Relaxed structures from a DFT study of a neutral Te atom on Si's site in H-covered Si(001)-2×1, strained by +1.5% in its plane

They can include metastable forms and reference structures, such as a clean host or a free molecule. Learned potentials proposed many of the starting structures, and made any amorphous part.

A slab (H48Si223Te), relaxed in r2SCAN+rVV10 with the first 64 atoms held:
272
Lattice="15.6054 0 0 0 15.6054 0 0 0 32.5" pbc="T T F"
H 1.144 1.951 6
H 2.758 1.951 6
H 5.045 1.951 6
H 6.659 1.951 6
H 8.946 1.951 6
H 10.56 1.951 6
H 12.848 1.951 6
H 14.462 1.951 6
H 1.144 5.852 6
H 2.758 5.852 6
H 5.045 5.852 6
H 6.659 5.852 6
H 8.946 5.852 6
H 10.56 5.852 6
H 12.848 5.852 6
H 14.462 5.852 6
H 1.144 9.753 6
H 2.758 9.753 6
H 5.045 9.753 6
H 6.659 9.753 6
H 8.946 9.753 6
H 10.56 9.753 6
H 12.848 9.753 6
H 14.462 9.753 6
H 1.144 13.655 6
H 2.758 13.655 6
H 5.045 13.655 6
H 6.659 13.655 6
H 8.946 13.655 6
H 10.56 13.655 6
H 12.848 13.655 6
H 14.462 13.655 6
Si 0 1.951 6.955
Si 3.901 1.951 6.955
Si 7.803 1.951 6.955
Si 11.704 1.951 6.955
Si 0 5.852 6.955
Si 3.901 5.852 6.955
Si 7.803 5.852 6.955
Si 11.704 5.852 6.955
Si 0 9.753 6.955
Si 3.901 9.753 6.955
Si 7.803 9.753 6.955
Si 11.704 9.753 6.955
Si 0 13.655 6.955
Si 3.901 13.655 6.955
Si 7.803 13.655 6.955
Si 11.704 13.655 6.955
Si 0 0 8.3
Si 3.901 0 8.3
Si 7.803 0 8.3
Si 11.704 0 8.3
Si 0 3.901 8.3
Si 3.901 3.901 8.3
Si 7.803 3.901 8.3
Si 11.704 3.901 8.3
Si 0 7.803 8.3
Si 3.901 7.803 8.3
Si 7.803 7.803 8.3
Si 11.704 7.803 8.3
Si 0 11.704 8.3
Si 3.901 11.704 8.3
Si 7.803 11.704 8.3
Si 11.704 11.704 8.3
Si 1.951 0 9.64
Si 5.852 0 9.646
Si 9.753 0 9.639
Si 13.655 0 9.646
Si 1.951 3.901 9.64
Si 5.852 3.901 9.646
Si 9.753 3.901 9.639
Si 13.655 3.901 9.646
Si 1.951 7.803 9.639
Si 5.852 7.803 9.646
Si 9.753 7.803 9.639
Si 13.655 7.803 9.646
Si 1.951 11.704 9.639
Si 5.852 11.704 9.646
Si 9.753 11.704 9.639
Si 13.654 11.704 9.645
Si 1.951 1.951 10.981
Si 5.852 1.951 10.992
Si 9.753 1.951 10.98
Si 13.655 1.95 10.992
Si 1.951 5.852 10.98
Si 5.852 5.852 10.992
Si 9.753 5.852 10.979
Si 13.654 5.852 10.991
Si 1.951 9.753 10.98
Si 5.852 9.753 10.992
Si 9.753 9.753 10.979
Si 13.655 9.753 10.991
Si 1.951 13.654 10.98
Si 5.852 13.654 10.992
Si 9.753 13.654 10.979
Si 13.654 13.654 10.991
Si 0.007 1.95 12.33
Si 3.895 1.951 12.33
Si 7.81 1.951 12.33
Si 11.697 1.951 12.33
Si 0.007 5.853 12.328
Si 3.895 5.853 12.329
Si 7.81 5.852 12.329
Si 11.697 5.853 12.329
Si 0.007 9.753 12.329
Si 3.894 9.754 12.329
Si 7.81 9.753 12.329
Si 11.697 9.754 12.329
Si 0.006 13.653 12.328
Si 3.895 13.655 12.329
Si 7.81 13.654 12.329
Si 11.696 13.655 12.329
Si 3.892 0 13.673
Si 7.814 -0.001 13.673
Si 11.693 0 13.673
Si 0.01 3.903 13.672
Si 3.891 3.903 13.673
Si 7.813 3.902 13.673
Si 11.693 3.903 13.673
Si 0.01 7.803 13.673
Si 3.891 7.804 13.673
Si 7.813 7.803 13.673
Si 11.693 7.804 13.673
Si 0.01 11.703 13.673
Si 3.891 11.704 13.673
Si 7.813 11.703 13.673
Si 11.693 11.704 13.673
Si 0.009 15.602 13.671
Si 5.854 -0.001 14.995
Si 9.753 0 15.04
Si 13.654 0 14.993
Si 1.95 3.902 15.038
Si 5.853 3.903 14.994
Si 9.753 3.903 15.04
Si 13.654 3.904 14.993
Si 1.951 7.803 15.04
Si 5.853 7.803 14.994
Si 9.753 7.803 15.04
Si 13.654 7.804 14.993
Si 1.951 11.702 15.04
Si 5.853 11.703 14.994
Si 9.753 11.704 15.04
Si 13.654 11.703 14.994
Si 1.95 15.602 15.036
Si 5.853 1.951 16.327
Si 13.653 1.952 16.324
Si 5.852 5.853 16.329
Si 13.652 5.855 16.329
Si 5.853 9.753 16.329
Si 13.653 9.753 16.329
Si 5.855 13.653 16.329
Si 13.655 13.654 16.327
Si 1.947 1.948 16.385
Si 9.752 1.952 16.392
Si 1.95 5.853 16.393
Si 9.752 5.854 16.395
Si 1.952 9.752 16.395
Si 9.753 9.754 16.395
Si 1.955 13.652 16.394
Si 9.754 13.654 16.394
Si 3.93 1.945 17.692
Si 7.768 1.955 17.705
Si 11.739 1.956 17.701
Si 15.569 1.953 17.699
Si 3.935 5.848 17.704
Si 7.767 5.853 17.708
Si 11.737 5.854 17.706
Si 15.568 5.854 17.704
Si 3.939 9.748 17.707
Si 7.768 9.753 17.707
Si 11.738 9.753 17.707
Si 15.57 9.755 17.704
Si 3.941 13.649 17.708
Si 7.77 13.654 17.708
Si 11.74 13.657 17.704
Si 15.573 13.659 17.701
Si 3.949 0 19.042
Si 7.754 0.002 19.047
Si 11.756 0.006 19.043
Si 15.557 0.004 19.045
Si 3.943 3.89 19.036
Si 11.745 3.905 19.049
Si 15.553 3.902 19.045
Si 15.555 7.805 19.049
Si 11.757 11.706 19.049
Si 15.564 11.708 19.043
Si 7.751 3.903 19.053
Si 3.953 7.798 19.052
Si 7.752 7.805 19.054
Si 11.746 7.804 19.055
Si 3.959 11.696 19.054
Si 7.76 11.701 19.054
Si 1.952 0.001 20.281
Si 9.758 0.011 20.278
Si 1.947 3.899 20.279
Si 9.75 3.924 20.295
Si 1.95 7.8 20.286
Si 9.748 7.793 20.3
Si 1.956 11.704 20.287
Si 9.76 11.713 20.295
Si 5.848 0 20.487
Si 13.657 0.01 20.49
Si 5.836 3.892 20.481
Si 13.65 3.902 20.488
Si 5.853 7.775 20.501
Si 13.651 7.807 20.494
Si 5.864 11.697 20.508
Si 13.664 11.721 20.486
Si 1.949 1.951 21.585
Si 9.748 1.962 21.581
Si 1.946 5.847 21.585
Si 9.693 5.861 21.625
Si 9.777 9.75 21.596
Si 1.956 9.752 21.587
Si 1.955 13.657 21.586
Si 9.764 13.672 21.587
Si 5.85 1.948 21.873
Si 13.651 1.958 21.881
Si 5.863 5.82 21.877
Si 13.649 5.853 21.874
Si 5.842 9.724 21.89
Si 13.675 9.77 21.864
Si 5.854 13.66 21.876
Si 13.662 13.669 21.875
Si 0.121 1.952 23.082
Si 3.778 1.952 23.08
Si 7.923 1.956 23.078
Si 11.573 1.965 23.081
Si 0.117 5.848 23.081
Si 3.781 5.845 23.069
Si 11.564 5.826 23.074
Si 7.887 5.887 23.133
Si 3.774 9.749 23.1
Si 0.131 9.756 23.086
Si 11.611 9.811 23.081
Si 7.938 9.88 23.066
Si 0.128 13.659 23.081
Si 3.782 13.658 23.084
Si 7.929 13.693 23.071
Si 11.594 13.68 23.084
Si 0.746 0.003 24.281
Si 3.158 0.004 24.281
Si 8.546 0.021 24.275
Si 10.957 0.019 24.281
Si 0.743 3.9 24.281
Si 3.155 3.902 24.277
Si 8.511 3.911 24.258
Si 10.924 3.897 24.291
Si 0.742 7.798 24.279
Si 3.155 7.787 24.28
Si 11.18 7.82 24.275
Si 0.747 11.709 24.282
Si 3.16 11.709 24.285
Si 10.969 11.746 24.305
Si 8.567 11.789 24.306
Te 8.638 8.109 24.866
H 9.389 9.631 25.57
H 0.227 -0.001 25.682
H 3.674 0.003 25.682
H 8.025 0.006 25.675
H 11.476 0.018 25.682
H 0.224 3.9 25.682
H 3.671 3.904 25.678
H 8.018 3.869 25.67
H 11.451 3.902 25.689
H 0.223 7.801 25.68
H 3.668 7.787 25.683
H 11.723 7.834 25.665
H 0.229 11.708 25.683
H 3.675 11.711 25.687
H 11.499 11.737 25.699
H 7.998 11.79 25.685

A slab (H48Si223Te), relaxed in r2SCAN+rVV10 with the first 64 atoms held:
272
Lattice="15.6054 0 0 0 15.6054 0 0 0 32.5" pbc="T T F"
H 1.144 1.951 6
H 2.758 1.951 6
H 5.045 1.951 6
H 6.659 1.951 6
H 8.946 1.951 6
H 10.56 1.951 6
H 12.848 1.951 6
H 14.462 1.951 6
H 1.144 5.852 6
H 2.758 5.852 6
H 5.045 5.852 6
H 6.659 5.852 6
H 8.946 5.852 6
H 10.56 5.852 6
H 12.848 5.852 6
H 14.462 5.852 6
H 1.144 9.753 6
H 2.758 9.753 6
H 5.045 9.753 6
H 6.659 9.753 6
H 8.946 9.753 6
H 10.56 9.753 6
H 12.848 9.753 6
H 14.462 9.753 6
H 1.144 13.655 6
H 2.758 13.655 6
H 5.045 13.655 6
H 6.659 13.655 6
H 8.946 13.655 6
H 10.56 13.655 6
H 12.848 13.655 6
H 14.462 13.655 6
Si 0 1.951 6.955
Si 3.901 1.951 6.955
Si 7.803 1.951 6.955
Si 11.704 1.951 6.955
Si 0 5.852 6.955
Si 3.901 5.852 6.955
Si 7.803 5.852 6.955
Si 11.704 5.852 6.955
Si 0 9.753 6.955
Si 3.901 9.753 6.955
Si 7.803 9.753 6.955
Si 11.704 9.753 6.955
Si 0 13.655 6.955
Si 3.901 13.655 6.955
Si 7.803 13.655 6.955
Si 11.704 13.655 6.955
Si 0 0 8.3
Si 3.901 0 8.3
Si 7.803 0 8.3
Si 11.704 0 8.3
Si 0 3.901 8.3
Si 3.901 3.901 8.3
Si 7.803 3.901 8.3
Si 11.704 3.901 8.3
Si 0 7.803 8.3
Si 3.901 7.803 8.3
Si 7.803 7.803 8.3
Si 11.704 7.803 8.3
Si 0 11.704 8.3
Si 3.901 11.704 8.3
Si 7.803 11.704 8.3
Si 11.704 11.704 8.3
Si 1.95 0 9.641
Si 5.853 0 9.645
Si 9.753 0 9.639
Si 13.654 0.001 9.645
Si 1.951 3.901 9.64
Si 5.853 3.902 9.645
Si 9.753 3.901 9.639
Si 13.654 3.901 9.645
Si 1.951 7.803 9.64
Si 5.853 7.802 9.645
Si 9.753 7.802 9.639
Si 13.654 7.803 9.645
Si 1.95 11.704 9.641
Si 5.853 11.704 9.645
Si 9.753 11.704 9.639
Si 13.654 11.703 9.645
Si 1.951 1.951 10.982
Si 5.854 1.951 10.991
Si 9.754 1.951 10.98
Si 13.654 1.951 10.991
Si 1.951 5.852 10.981
Si 5.853 5.852 10.991
Si 9.753 5.852 10.98
Si 13.654 5.852 10.991
Si 1.951 9.753 10.982
Si 5.854 9.753 10.991
Si 9.754 9.753 10.98
Si 13.654 9.753 10.991
Si 1.949 13.655 10.984
Si 5.853 13.654 10.991
Si 9.753 13.655 10.979
Si 13.651 13.655 10.988
Si 0.006 1.951 12.33
Si 3.898 1.951 12.329
Si 7.811 1.951 12.329
Si 11.697 1.951 12.329
Si 0.005 5.852 12.329
Si 3.897 5.852 12.329
Si 7.81 5.852 12.329
Si 11.696 5.852 12.329
Si 0.006 9.753 12.33
Si 3.897 9.753 12.328
Si 7.811 9.753 12.329
Si 11.697 9.753 12.329
Si 3.898 13.655 12.329
Si 7.811 13.654 12.33
Si 11.695 13.655 12.329
Si 15.604 13.655 12.326
Si 0.004 -0.001 13.671
Si 3.897 0.001 13.672
Si 7.816 0 13.673
Si 11.692 0 13.673
Si 0.008 3.902 13.674
Si 3.894 3.902 13.673
Si 7.814 3.902 13.674
Si 11.693 3.902 13.674
Si 0.008 7.801 13.674
Si 3.894 7.803 13.673
Si 7.814 7.802 13.674
Si 11.693 7.803 13.673
Si 0.003 11.705 13.67
Si 3.897 11.703 13.672
Si 7.815 11.703 13.673
Si 11.692 11.704 13.673
Si 5.859 0.001 14.998
Si 9.754 0.001 15.041
Si 13.649 0.004 14.997
Si 1.952 3.901 15.034
Si 5.855 3.901 14.997
Si 9.754 3.901 15.041
Si 13.651 3.903 14.998
Si 1.951 7.803 15.034
Si 5.855 7.803 14.997
Si 9.754 7.802 15.041
Si 13.651 7.8 14.998
Si 1.95 11.71 15.025
Si 5.858 11.703 14.998
Si 9.754 11.703 15.042
Si 13.649 11.699 14.997
Si 1.95 15.6 15.025
Si 5.856 1.952 16.333
Si 13.643 1.957 16.337
Si 5.854 5.852 16.331
Si 13.65 5.852 16.336
Si 13.643 9.747 16.337
Si 5.856 9.752 16.333
Si 5.864 13.655 16.332
Si 13.66 13.654 16.323
Si 1.943 1.942 16.373
Si 9.753 1.952 16.396
Si 1.955 5.852 16.388
Si 9.755 5.852 16.396
Si 1.943 9.762 16.373
Si 9.753 9.752 16.396
Si 1.967 13.655 16.383
Si 9.758 13.655 16.394
Si 3.922 1.935 17.682
Si 15.57 1.947 17.692
Si 7.775 1.953 17.716
Si 11.726 1.962 17.724
Si 3.938 5.852 17.705
Si 7.771 5.852 17.709
Si 11.732 5.852 17.719
Si 15.574 5.852 17.699
Si 11.726 9.742 17.724
Si 3.922 9.77 17.682
Si 7.775 9.751 17.716
Si 15.57 9.756 17.693
Si 3.951 13.655 17.707
Si 7.778 13.655 17.714
Si 11.746 13.655 17.699
Si 15.587 13.655 17.684
Si 3.967 0.002 19.049
Si 3.928 3.879 19.021
Si 15.55 3.896 19.035
Si 3.927 7.826 19.021
Si 15.549 7.807 19.036
Si 3.968 11.703 19.048
Si 11.765 11.707 19.045
Si 15.578 11.71 19.029
Si 11.765 15.603 19.046
Si 15.576 15.599 19.029
Si 7.769 0.002 19.059
Si 7.757 3.909 19.058
Si 11.73 3.917 19.083
Si 7.756 7.794 19.058
Si 11.729 7.787 19.083
Si 7.769 11.701 19.059
Si 1.94 3.893 20.274
Si 1.939 7.81 20.274
Si 1.966 11.707 20.278
Si 9.774 11.708 20.292
Si 1.965 15.603 20.278
Si 9.773 15.6 20.292
Si 5.825 3.872 20.446
Si 9.726 3.906 20.355
Si 5.825 7.832 20.446
Si 9.725 7.797 20.355
Si 5.869 0.005 20.506
Si 13.657 3.9 20.491
Si 13.656 7.804 20.492
Si 5.869 11.701 20.505
Si 13.682 11.717 20.468
Si 13.682 15.592 20.468
Si 1.968 1.947 21.581
Si 9.794 1.935 21.609
Si 1.895 5.852 21.561
Si 1.968 9.757 21.581
Si 9.792 9.769 21.608
Si 1.969 13.655 21.583
Si 9.775 13.654 21.595
Si 5.647 5.853 21.679
Si 9.791 5.851 21.702
Si 13.695 1.929 21.845
Si 13.694 9.775 21.846
Si 5.879 1.962 21.895
Si 13.646 5.852 21.871
Si 5.878 9.742 21.895
Si 5.871 13.655 21.884
Si 13.679 13.655 21.864
Si 3.713 5.852 23.035
Si 0.142 1.942 23.073
Si 7.982 1.895 23.105
Si 11.651 1.916 23.066
Si 3.793 1.951 23.084
Si 0.098 5.852 23.082
Si 0.142 9.761 23.072
Si 3.792 9.753 23.084
Si 7.98 9.808 23.103
Si 11.649 9.787 23.066
Si 0.141 13.655 23.077
Si 3.795 13.654 23.083
Si 7.947 13.654 23.087
Si 11.616 13.653 23.078
Si 11.634 5.851 23.181
Te 7.796 5.85 23.478
Si 3.171 -0.001 24.281
Si 11.154 3.819 24.34
Si 0.737 3.899 24.271
Si 3.149 3.906 24.261
Si 0.737 7.805 24.27
Si 3.149 7.797 24.26
Si 11.152 7.884 24.339
Si 0.758 11.706 24.278
Si 3.17 11.704 24.281
Si 8.59 11.736 24.286
Si 10.998 11.712 24.278
Si 0.759 15.603 24.278
Si 8.592 15.572 24.285
Si 11 15.594 24.277
Si 8.832 3.551 24.499
Si 8.828 8.148 24.494
H 0.239 0 25.678
H 3.686 0.001 25.682
H 11.765 3.808 25.702
H 0.225 3.892 25.673
H 3.679 3.943 25.657
H 0.224 7.813 25.673
H 3.678 7.759 25.657
H 11.76 7.896 25.702
H 0.239 11.704 25.678
H 3.686 11.703 25.683
H 8.068 11.72 25.685
H 11.525 11.706 25.676
H 8.071 15.588 25.685
H 11.527 15.602 25.675
H 8.273 3.624 25.879
H 8.267 8.073 25.873

A slab (H48Si223Te), relaxed in r2SCAN+rVV10 with the first 64 atoms held:
272
Lattice="15.6054 0 0 0 15.6054 0 0 0 32.5" pbc="T T F"
H 1.144 1.951 6
H 2.758 1.951 6
H 5.045 1.951 6
H 6.659 1.951 6
H 8.946 1.951 6
H 10.56 1.951 6
H 12.848 1.951 6
H 14.462 1.951 6
H 1.144 5.852 6
H 2.758 5.852 6
H 5.045 5.852 6
H 6.659 5.852 6
H 8.946 5.852 6
H 10.56 5.852 6
H 12.848 5.852 6
H 14.462 5.852 6
H 1.144 9.753 6
H 2.758 9.753 6
H 5.045 9.753 6
H 6.659 9.753 6
H 8.946 9.753 6
H 10.56 9.753 6
H 12.848 9.753 6
H 14.462 9.753 6
H 1.144 13.655 6
H 2.758 13.655 6
H 5.045 13.655 6
H 6.659 13.655 6
H 8.946 13.655 6
H 10.56 13.655 6
H 12.848 13.655 6
H 14.462 13.655 6
Si 0 1.951 6.955
Si 3.901 1.951 6.955
Si 7.803 1.951 6.955
Si 11.704 1.951 6.955
Si 0 5.852 6.955
Si 3.901 5.852 6.955
Si 7.803 5.852 6.955
Si 11.704 5.852 6.955
Si 0 9.753 6.955
Si 3.901 9.753 6.955
Si 7.803 9.753 6.955
Si 11.704 9.753 6.955
Si 0 13.655 6.955
Si 3.901 13.655 6.955
Si 7.803 13.655 6.955
Si 11.704 13.655 6.955
Si 0 0 8.3
Si 3.901 0 8.3
Si 7.803 0 8.3
Si 11.704 0 8.3
Si 0 3.901 8.3
Si 3.901 3.901 8.3
Si 7.803 3.901 8.3
Si 11.704 3.901 8.3
Si 0 7.803 8.3
Si 3.901 7.803 8.3
Si 7.803 7.803 8.3
Si 11.704 7.803 8.3
Si 0 11.704 8.3
Si 3.901 11.704 8.3
Si 7.803 11.704 8.3
Si 11.704 11.704 8.3
Si 1.951 0 9.64
Si 5.852 0 9.645
Si 9.753 0 9.64
Si 13.655 0.001 9.643
Si 1.951 3.901 9.64
Si 5.852 3.902 9.646
Si 9.753 3.901 9.64
Si 13.655 3.901 9.645
Si 1.951 7.803 9.64
Si 5.852 7.802 9.646
Si 9.753 7.803 9.64
Si 13.655 7.803 9.645
Si 1.951 11.704 9.64
Si 5.852 11.704 9.645
Si 9.753 11.704 9.64
Si 13.655 11.703 9.643
Si 1.951 1.951 10.981
Si 5.852 1.951 10.991
Si 9.753 1.951 10.981
Si 13.655 1.951 10.991
Si 1.95 5.852 10.981
Si 5.852 5.852 10.992
Si 9.754 5.852 10.981
Si 13.655 5.852 10.99
Si 1.951 9.753 10.981
Si 5.852 9.753 10.991
Si 9.753 9.753 10.981
Si 13.655 9.753 10.991
Si 1.951 13.655 10.981
Si 5.852 13.655 10.99
Si 9.753 13.655 10.981
Si 13.654 13.655 10.983
Si 0.006 1.951 12.33
Si 3.896 1.951 12.33
Si 7.809 1.951 12.33
Si 11.698 1.951 12.33
Si 0.006 5.852 12.329
Si 3.894 5.852 12.33
Si 7.81 5.852 12.33
Si 11.698 5.852 12.329
Si 0.006 9.753 12.33
Si 3.896 9.753 12.33
Si 7.809 9.753 12.33
Si 11.697 9.753 12.33
Si 0.002 13.655 12.323
Si 3.896 13.654 12.33
Si 7.808 13.655 12.33
Si 11.702 13.654 12.323
Si 3.893 0 13.673
Si 7.81 0 13.673
Si 0.009 3.902 13.674
Si 3.892 3.902 13.675
Si 7.813 3.902 13.675
Si 11.695 3.902 13.674
Si 0.008 7.802 13.674
Si 3.891 7.802 13.675
Si 7.812 7.802 13.675
Si 11.695 7.802 13.674
Si 0.007 11.708 13.668
Si 3.894 11.704 13.673
Si 7.812 11.704 13.673
Si 11.698 11.707 13.669
Si 0.006 15.602 13.669
Si 11.696 15.602 13.668
Si 5.852 0 15
Si 13.653 0.001 14.995
Si 1.95 3.9 15.037
Si 5.853 3.901 14.997
Si 9.754 3.9 15.038
Si 13.655 3.902 14.997
Si 1.95 7.804 15.037
Si 5.852 7.803 14.997
Si 9.754 7.803 15.038
Si 13.654 7.801 14.997
Si 1.947 11.71 15.028
Si 5.853 11.703 15
Si 9.757 11.71 15.03
Si 13.655 11.703 14.995
Si 1.947 15.599 15.03
Si 9.756 15.599 15.03
Si 5.853 1.954 16.335
Si 13.654 1.953 16.331
Si 5.852 5.852 16.332
Si 13.654 5.852 16.333
Si 5.852 9.75 16.335
Si 13.654 9.751 16.331
Si 5.853 13.655 16.338
Si 13.655 13.655 16.329
Si 1.94 1.942 16.379
Si 9.764 1.942 16.38
Si 1.95 5.852 16.391
Si 9.754 5.852 16.392
Si 1.939 9.763 16.378
Si 9.764 9.762 16.379
Si 1.956 13.654 16.39
Si 9.749 13.655 16.39
Si 3.924 1.94 17.691
Si 7.781 1.939 17.692
Si 11.738 1.951 17.704
Si 15.571 1.95 17.702
Si 3.932 5.853 17.704
Si 7.772 5.851 17.705
Si 11.735 5.852 17.708
Si 15.574 5.851 17.707
Si 3.923 9.766 17.69
Si 7.78 9.763 17.692
Si 11.738 9.753 17.704
Si 15.571 9.753 17.702
Si 3.936 13.656 17.715
Si 7.769 13.653 17.716
Si 11.732 13.656 17.698
Si 15.578 13.653 17.697
Si 11.749 -0.001 19.042
Si 3.912 3.887 19.024
Si 7.79 3.885 19.026
Si 15.555 3.901 19.049
Si 3.913 7.82 19.022
Si 7.791 7.816 19.026
Si 15.557 7.802 19.05
Si 11.747 11.706 19.042
Si 15.561 11.705 19.041
Si 15.564 15.602 19.041
Si 3.952 0.006 19.059
Si 7.757 0.004 19.059
Si 11.751 3.902 19.052
Si 11.753 7.802 19.052
Si 3.949 11.7 19.058
Si 7.753 11.698 19.059
Si 1.951 0 20.29
Si 9.757 0.002 20.292
Si 5.851 3.634 20.332
Si 1.94 3.899 20.305
Si 9.761 3.902 20.309
Si 1.943 7.803 20.305
Si 9.763 7.802 20.309
Si 5.849 8.073 20.329
Si 1.948 11.702 20.291
Si 9.754 11.703 20.291
Si 13.655 3.899 20.489
Si 13.655 7.805 20.489
Si 5.851 11.708 20.507
Si 13.655 11.712 20.47
Si 5.855 15.601 20.508
Si 13.656 15.597 20.47
Si 1.944 1.946 21.603
Si 9.762 1.948 21.606
Si 1.894 5.852 21.603
Si 9.808 5.852 21.612
Si 1.944 9.756 21.604
Si 9.761 9.757 21.605
Si 1.95 13.654 21.588
Si 9.755 13.655 21.588
Si 13.656 1.932 21.848
Si 13.656 9.771 21.848
Si 5.854 1.908 21.929
Si 13.655 5.852 21.873
Si 5.852 9.795 21.929
Si 5.853 13.655 21.887
Si 13.655 13.654 21.862
Te 5.854 5.853 21.953
Si 0.097 1.93 23.077
Si 3.76 1.945 23.117
Si 7.947 1.948 23.123
Si 11.612 1.927 23.078
Si 0.09 5.852 23.101
Si 11.616 5.851 23.105
Si 0.096 9.775 23.077
Si 3.76 9.757 23.119
Si 7.946 9.756 23.121
Si 11.61 9.774 23.077
Si 0.117 13.654 23.074
Si 3.773 13.654 23.087
Si 7.933 13.654 23.088
Si 11.589 13.654 23.074
Si 8.207 5.849 23.299
Si 3.502 5.853 23.282
Si 0.661 3.875 24.296
Si 11.053 3.872 24.299
Si 0.658 7.829 24.296
Si 11.049 7.83 24.299
Si 0.727 11.716 24.282
Si 3.137 11.719 24.294
Si 8.569 11.719 24.294
Si 10.979 11.714 24.282
Si 0.727 15.594 24.282
Si 3.137 15.59 24.293
Si 8.569 15.589 24.295
Si 10.979 15.593 24.283
Si 3.062 3.838 24.378
Si 8.653 3.836 24.389
Si 3.06 7.865 24.379
Si 8.649 7.867 24.386
H 0.11 3.875 25.684
H 11.609 3.871 25.686
H 0.107 7.829 25.684
H 11.604 7.831 25.685
H 0.201 11.716 25.68
H 3.648 11.72 25.697
H 8.057 11.721 25.697
H 11.503 11.715 25.681
H 0.203 15.594 25.681
H 3.649 15.589 25.696
H 8.059 15.587 25.698
H 11.505 15.592 25.681
H 3.568 3.84 25.782
H 8.151 3.83 25.794
H 3.565 7.863 25.783
H 8.148 7.873 25.791
